* PtSmAs in P6_3/mmc: r2SCAN (remark: 4f levels left out) calculated band-gap energy 0.00 eV
* CsCeCu2Cl8 in C2/m: r2SCAN+U CBM effective mass 5.90 mₑ
* Zn2AgMgSr in Imm2: r2SCAN CIE 1976 lightness 89, CIELAB red-green coordinate a* 5, yellowness (b*) 9, metric chroma C*ab 10
* Fe3Mn in Pm-3n: r2SCAN CIE 1976 lightness 80, CIELAB red-green coordinate a* 5, yellowness (b*) 1, metric chroma C*ab 5
* Sc6Si2BiSe3 in C2/m: r2SCAN Drude plasma energy ħΩ_p 2.93 eV, root-mean-square Fermi velocity 5.48 ×10⁵ m/s, product of resistivity and mean free path 32.5 ×10⁻¹⁶ Ω m², ωp,min 2.62 eV, maximum plasma frequency 3.28 eV, resistivity–mean free path product along the best axis 26.9 ×10⁻¹⁶ Ω m²
* RhKF6 in R-3: r2SCAN main component Vzz of the EFG tensor at K 0.90 ×10²¹ V/m², asymmetry parameter of the electric field gradient at K 0.54, abs(CQ) for K 1.31 MHz, highest zero-field quadrupole resonance frequency of the K nuclei 0.685 MHz, main component Vzz of the EFG tensor at Rh 23.5 ×10²¹ V/m², asymmetry parameter of the electric field gradient at Rh 0.55
* K2IrCl5·H2O in Pnma: r2SCAN shifted to the HSE06 gap static refractive index n(0) 1.75, high-frequency relative permittivity 3.06, refractive index at 589 nm 1.78, optical birefringence (λ → ∞) 0.061, birefringence (λ = 589 nm) 0.067, Abbe value 34
* Ag2CeRb2S4 in C2/m: HSE06 calculated direct gap Eg^dir 1.66 eV, calculated band-gap energy (incl. SOC) 1.30 eV, calculated minimum direct band gap with spin-orbit coupling 1.54 eV
* C6H2O2Br4 in P2_1/c: r2SCAN+rVV10 C 2p orbital occupancy per atom 2.5, C 2p-band center vs. VBM (occupied states) -5.70 eV, H 1s orbital occupancy per atom 0.4, H 1s-band center vs. VBM (occupied states) -8.81 eV, O 2p orbital occupancy per atom 4.6, O 2p-band center vs. VBM (occupied states) -5.67 eV
* Ga2In3Zn9 in Immm: r2SCAN density of states at the Fermi energy 0.32 per eV per atom
* Ta4ScC5 in R-3m: r2SCAN Drude plasma energy ħΩ_p 5.34 eV, root-mean-square Fermi velocity 6.99 ×10⁵ m/s, product of resistivity and mean free path 12.8 ×10⁻¹⁶ Ω m², ωp,min 5.06 eV, maximum plasma frequency 5.48 eV, resistivity–mean free path product along the best axis 12.0 ×10⁻¹⁶ Ω m²
* RuLaSbO in P4/nmm: HSE06 calculated band-gap energy 0.00 eV
* SrAsS3 in P2_1/c: r2SCAN+rVV10 mean net atomic charge of Sr from Bader analysis 1.58 e, mean net atomic charge of As from Bader analysis 0.92 e, mean net atomic charge of S from Bader analysis -0.83 e
* TaCs3F8 in P6_3mc: r2SCAN cell volume per atom 20.1 Å3/atom
* CuLa2N in Cmcm: r2SCAN cell volume per atom 21.4 Å3/atom
* C11H12Br2N2Pd in P-1: HSE06 calculated direct gap Eg^dir 2.39 eV, calculated band-gap energy (incl. SOC) 2.32 eV
* SnFr2At2Cl2 in I4/mmm: r2SCAN+rVV10 calculated band-gap energy 1.68 eV
* NiInNbSe3 in P21/m: r2SCAN reflectance at 450 nm 42 %, reflectance at 550 nm 44 %, reflectance at 633 nm 41 %, reflectance at 650 nm 40 %
* FeLaNaO4 in I4mm: r2SCAN+U cell volume per atom 12.5 Å3/atom
* ZnAu6Sr2Ge in C2/m: r2SCAN Drude plasma energy ħΩ_p 3.90 eV, root-mean-square Fermi velocity 6.64 ×10⁵ m/s, product of resistivity and mean free path 22.8 ×10⁻¹⁶ Ω m², ωp,min 3.10 eV, maximum plasma frequency 4.64 eV, resistivity–mean free path product along the best axis 17.1 ×10⁻¹⁶ Ω m²
* Zr4Pd3Au in Pm: r2SCAN stiffness coefficient c44 58.4 GPa, stiffness coefficient c55 11.1 GPa, stiffness coefficient c66 65.4 GPa, stiffness coefficient c15 -2.0 GPa, stiffness coefficient c25 0.2 GPa, stiffness coefficient c35 -0.9 GPa
* Au2Mg9Sr in I4_1/amd: r2SCAN interband ε2 at 0.5 eV 107, interband ε2 at 0.75 eV 70, interband ε2 at 1 eV 62, interband ε2 at 1.25 eV 41, interband ε2 at 1.5 eV 28, interband ε2 at 2 eV 14
* Sc4InSiC2 in P-6m2: r2SCAN (remark: metallic, and in good metals electrons carry most of the heat) B/G ratio 1.51, longitudinal sound velocity 6.72 km/s, shear sound velocity 3.98 km/s, average sound velocity 4.41 km/s, Debye temperature (ΘD) 506 K, amorphous limit of the lattice thermal conductivity 1.2 W/m·K
* PtPd5Hf2 in Pbam: r2SCAN density of states at the Fermi energy 0.11 per eV per atom